First-principles data

r2SCAN molecular dynamics predicts that a recoiling F atom in AlF3 (α-AlF3 structure, bonded to 2 Al, 176-atom cell at 0 K, kicked about 3° off [11-20], 39° from pointing at a bonded neighbour, on a line that passes 0.2 Å from the F atom 4.8 Å ahead, one trajectory after a recoil of 22.6 eV) has a final N_vac(Al) of 0.00, a final N_vac(F) of 1, a residual misplaced atom count (interstitial, shifted or anti-site) of 1, a N_repl (same-species replacements) of 0.00 and a final PKA displacement of 3.5 Å.